crystal, symmetry, functional, result, observed
B2CrMnO5, "P-1, no. 2", r2SCAN+U+rVV10, density 3.67 g/cc; energy relative to competing phases 61 meV atom⁻¹, -
Nd5Sb3, P63/mcm, PBE, density 7.32 g/cc; energy relative to competing phases -31 meV atom⁻¹; DOS(E_F) 0.91 per eV per atom, -
F5O4P3, "P1, no. 1", r2SCAN+D4, density 2.41 g/cc; energy relative to competing phases 34 meV atom⁻¹, -
Li2BaCaN2, P21/m, r2SCAN, density 3.75 g/cc; energy relative to competing phases 22 meV atom⁻¹; cohesive energy E_c 3.44 eV per atom, -
InK3P2, "Ibam, no. 72", r2SCAN+rVV10, density 2.64 g/cc; energy relative to competing phases -21 meV atom⁻¹; cohesive energy E_c 2.61 eV per atom, "density = 2.58 g/cm³ (orthorhombic, X-ray density)"
Rb2AuAs, P3121, r2SCAN, density 5.09 g/cc; energy relative to competing phases 35 meV atom⁻¹; cohesive energy E_c 2.51 eV per atom, -
Na3Ni3MnO8, C2/m, r2SCAN+U, density 4.54 g/cc; energy relative to competing phases 11 meV atom⁻¹, -
Al5H4La4Si3, "P1, no. 1", r2SCAN, density 4.52 g/cc; cohesive energy E_c 4.13 eV per atom; DOS(E_F) 0.403 per eV per atom, -
CsF6RbSr2, "Fm-3m, no. 225", r2SCAN, density 3.94 g/cc; energy relative to competing phases 49 meV atom⁻¹; cohesive energy E_c 4.67 eV per atom, -
FeO7ScZn4, "R3m, no. 160", r2SCAN+U, density 5.21 g/cc; energy relative to competing phases 29 meV atom⁻¹, -
La2NiCuZn2, Pmc21, PBE, density 7.16 g/cc; cohesive energy E_c 3.50 eV per atom; DOS(E_F) 0.59 per eV per atom, -
Rh3Te8, "R-3, no. 148", PBE, density 7.98 g/cc; energy relative to competing phases -8 meV atom⁻¹; cohesive energy E_c 3.67 eV per atom; DOS(E_F) 0.32 per eV per atom, -